Calculated properties

[GGA-PBE] PtNi₃, (111)-oriented film, ca. 8 Å thick: electron work function = 5.19 eV
[GGA-PBE] hexagonal WMo₃Se₈ (P6̄m2, hexagonal), neutral antisite selenium on the molybdenum sublattice (Se_Mo) (site 2 of 2), 36-atom cell, μi = μi(pure element) (remark: doubtful: it includes the strain energy of another functional's geometry): formation energy E_f = 5.20 eV
[HSE06@PBE] cadmium sulfide (CdS), (110)-oriented film, ~15 Å thick, outermost S replaced by Te: calculated electronic band gap = 1.33 eV
[AM05] 2H delafossite copper aluminum oxide, neutral antisite aluminum on the copper sublattice (Al_Cu), 32-atom cell, μi = μi(pure element) (remark: doubtful: it includes the strain energy of another functional's geometry): formation energy E_f = -0.51 eV
[GGA-PBE] 6H-LiBa₃Ru₂O₉, neutral interstitial oxygen (Oᵢ), 30-atom cell, μi = μi(pure element) (remark: not the ground state; doubtful): formation energy E_f = 1.09 eV
[revPBE+D3(BJ)] rhombohedral BiSbSe₃ (R3m, rhombohedral), neutral antisite bismuth on the antimony sublattice (Bi_Sb), (0001) biaxial strain ε = -0.5%, 35-atom cell, relative to the pure elements (remark: doubtful: it includes the strain energy of another functional's geometry): formation energy E_f = -0.39 eV
[HSE06 hybrid DFT] MgO (Fm-3m), neutral O vacancy, 32-atom cell: calculated largest Eg near the Fermi energy = 4.273 eV, calculated HOMO-LUMO gap = 4.273 eV; vs observed: undoped MgO (Fm-3m): band gap 7.7 eV (approximate)
[r2SCAN meta-GGA] tetragonal WMoO₆ (P4/n, tetragonal): cell parameter a = 5.195 angstrom, c-axis lattice parameter = 8.049 angstrom
[PBE+D3(BJ)] cubic Rb₂SbCl₆ (Fm3̄m, cubic), bromine replacing chlorine (Br_Cl), site fraction 1/24 (remark: doubtful: it includes the strain energy of another functional's geometry): substitution energy = 0.23 eV
[optB88-vdW] orthorhombic cesium monosilicide (CsSi) (Cmcm, orthorhombic), neutral nitrogen at an interstitial site (Nᵢ), 36-atom supercell (remark: doubtful): electronic DOS in a window of about ±0.4 eV centered on the Fermi energy = 0.486 states/eV per atom
[DFT-LDA] L11 NiCu (R3̄m, rhombohedral): heat of formation = 0.00 eV per atom
[GGA-PBE] cubic NiTi₂ (Fm3̄m, cubic), (111) slab, 10.1 Å slab: electron work function = 2.94 eV
[r2SCAN meta-GGA] rhombohedral silver chromium disulfide (AgCrS₂) (R3m, rhombohedral), (112̄0) slab, 7.1 Å slab: conduction band minimum below the vacuum level = 4.90 eV
[PBE+D3(BJ)] hexagonal tungsten diselenide (WSe₂) (P6₃/mmc, hexagonal), neutral lithium at an interstitial site (Liᵢ), biaxially strained by -4.5% in the (0001) plane, cell of 24 atoms: largest displacement of a host atom = 0.945 angstrom
[GGA-PBEsol] Si2N2O (Cmc21): conduction-band effective mass = 0.46 m_e
[GGA-PBEsol] rhombohedral Zn₅S₄Se (R3m, rhombohedral) (remark: without LO-TO splitting): highest optical phonon frequency at Γ = 337 cm⁻¹
[GGA-PBE] tetragonal AgCuGa₂Se₄ (I4̄, tetragonal), neutral silver vacancy defect (Vac_Ag), 32-atom cell, μi = μi(pure element) (remark: doubtful: it includes the strain energy of another functional's geometry): formation energy E_f = 0.18 eV
[GGA-PBEsol] rhombohedral Pb₄SnTe₅ (R3̄m, rhombohedral), indium replacing lead (In_Pb) (site 2 of 2), with 25% indium: calculated HOMO-LUMO gap = 0.000 eV
[GFN1-xTB (tight binding)] hexagonal TiMoSe₄ (P6̄m2, hexagonal), arsenic replacing selenium (As_Se) (next to 3 Mo), site fraction 1/16: electronic DOS in a window of about ±0.4 eV centered on the Fermi energy = 0.806 states/eV per atom
[PBE+D3(BJ)] Nb3Cl8 (P-3m1): cell parameter a = 6.712 angstrom, c-axis lattice parameter = 12.14 angstrom; vs observed: a = 6.744, c = 12.268 Å (hexagonal)
[r2SCAN meta-GGA] orthorhombic Cs₂Pd₂PtSe₄ (Fmmm, orthorhombic): average volume per atom = 29.7 Å³ per atom
[PW91] rock-salt InN (Fm-3m), (001) surface, 9.3 Å film: γ_surf = 0.82 J m⁻²
[r2SCAN+D3(BJ)] monoclinic ScTaS₆ (Pm, monoclinic), 2D form, 1L: avg. NN distance rNN = 2.283 angstrom, separation of the outermost nuclei along the surface normal = 5.979 angstrom, cell parameter a = 3.438 angstrom, b lattice parameter = 5.065 angstrom
[GGA-PBEsol] ramsdellite manganese dioxide, (001) slab, 6.9 Å slab (remark: not the ground state): max. atomic spin moment ms = 2.788 μB